compound & space group & case & theory & remark & result \\
\hline
tetragonal Al$_5$Y$_4$La & P4/mmm, no. 123 & neutral Vac$_{Y}$ defect (site 2 of 2), 40-atom simulation cell & HISS & - & density of states within about 0.4 eV of the Fermi level 0.394 states/eV per atom \\
beta′-Mg$_9$Si$_5$ & - & Ni$_{Mg}$ defect (11-fold site), sublattice concentration 1/18 & DFT-HSE06 & - & density of states within about 0.4 eV of the Fermi level 0.177 states/eV per atom \\
rhombohedral Ni$_6$Ta$_7$ & R-3m, no. 166 & W$_{Ta}$ defect (15-fold site), sublattice concentration 1/28 & BEEF-vdW & - & density of states within about 0.4 eV of the Fermi level 0.952 states/eV per atom \\
tetragonal Sn$_3$Pd$_{12}$Mo & P4/mmm, no. 123 & - & DFT-PBEsol & - & density of states within about 0.4 eV of the Fermi level 0.515 states/eV per atom; spin polarisation near the Fermi level 12.03 %; largest spin moment on one atom 0.632 μB \\
Hf3Cu6Ga5 & C2/m & neutral Hf vacancy (12-fold site), 28-atom cell & DFT-PBEsol & - & density of states within about 0.4 eV of the Fermi level 0.444 states/eV per atom \\
tetragonal MoUN$_4$ & P4/mmm, no. 123 & - & HSEsol & - & density of states within about 0.4 eV of the Fermi level 0.271 states/eV per atom \\
rhombohedral elemental antimony & - & - & DFT-PBEsol & doubtful & density of states within about 0.4 eV of the Fermi level 0.244 states/eV per atom \\
orthorhombic MoZrSi & Pnma, no. 62 & - & DFT-PBEsol & - & density of states within about 0.4 eV of the Fermi level 0.472 states/eV per atom \\
SrGa2Al & Pnma & - & SOGGA & - & density of states within about 0.4 eV of the Fermi level 0.319 states/eV per atom \\
tetragonal Rh$_5$ZrSi & P4/mmm, no. 123 & neutral Rh$_{Si}$ defect, 28-atom simulation cell & DFT-PBEsol & - & density of states within about 0.4 eV of the Fermi level 0.991 states/eV per atom \\
monoclinic W$_3$TaSSe$_7$ & Cm, no. 8 & - & DFT-r2SCAN & doubtful: a reported test of magnetic order or of stability may not show what is said of it & density of states within about 0.4 eV of the Fermi level 0.258 states/eV per atom \\
tetragonal In$_2$CuMn & P4/mmm, no. 123 & - & DFT-r2SCAN & - & density of states within about 0.4 eV of the Fermi level 0.409 states/eV per atom; spin polarisation near the Fermi level -21.80 %; shear modulus (Hill average) 26.22 GPa; Young's modulus (Hill average) 69.93 GPa; elastic constant C11 117.7 GPa; elastic constant C12 42.37 GPa \\
BaZnIn3 & I4mm & neutral In-on-Ba antisite, 25-atom cell & MS0 & - & density of states within about 0.4 eV of the Fermi level 0.382 states/eV per atom \\
AlB2-type YB2 & P6/mmm & Ag substituting for Y, 1 in 8 & DFT (LDA) & - & density of states within about 0.4 eV of the Fermi level 0.306 states/eV per atom \\
monoclinic Al$_2$Au$_3$Sr$_3$ & P2$_1$/m, no. 11 & Cu$_{Au}$ defect (8-fold site), sublattice concentration 1/12 & DFT-PBEsol & - & density of states within about 0.4 eV of the Fermi level 0.596 states/eV per atom \\
rhombohedral CrTi$_4$N$_5$ & R-3m, no. 166 & - & MVS & - & density of states within about 0.4 eV of the Fermi level 0.386 states/eV per atom; spin polarisation near the Fermi level -3.47 %; largest spin moment on one atom 2.669 μB \\
orthorhombic AlInZnZr & Pmmm, no. 47 & Li$_{Zn}$ defect, sublattice concentration 1/8 & DFT-HSE06 & - & density of states within about 0.4 eV of the Fermi level 0.239 states/eV per atom \\
orthorhombic Ga$_3$Au$_4$Sr$_2$Ge & C222, no. 21 & - & DFT (LDA) & - & density of states within about 0.4 eV of the Fermi level 0.416 states/eV per atom \\
trigonal Zn$_7$AuPt$_2$ & P3m1, no. 156 & - & r2SCAN-L & - & density of states within about 0.4 eV of the Fermi level 0.300 states/eV per atom \\
4Hb-tantalum(IV) sulfide & - & Mg$_{Ta}$ defect (site 1 of 2), sublattice concentration 1/12 & r2SCAN+D3(BJ) & - & density of states within about 0.4 eV of the Fermi level 0.435 states/eV per atom \\
C15 Co$_2$Ta & Fd-3m, no. 227 & Rh$_{Co}$ defect, sublattice concentration 1/16 & DFT-r2SCAN & - & density of states within about 0.4 eV of the Fermi level 1.018 states/eV per atom; spin polarisation near the Fermi level -0.07 %; net spin moment of the cell 24.59 μB; largest spin moment on one atom 1.594 μB \\
rhombohedral Ag$_2$PdMg$_4$ & R-3m, no. 166 & neutral Vac$_{Mg}$ defect (7-fold site), 28-atom simulation cell & rev-vdW-DF2 & - & density of states within about 0.4 eV of the Fermi level 0.359 states/eV per atom \\
tetragonal AlGa$_2$LaMg & I-4m2, no. 119 & neutral Al$_{Mg}$ defect, 25-atom simulation cell & DFT-PBEsol & - & density of states within about 0.4 eV of the Fermi level 0.443 states/eV per atom \\
trigonal In$_3$Ca$_9$N$_2$ & P-3m1, no. 164 & - & DFT (LDA) & - & density of states within about 0.4 eV of the Fermi level 0.758 states/eV per atom \\